First-principles data

- SrGeSb$_{2}$O$_{8}$ [C2/m]: CAM-B3LYP bulk modulus 54 GPa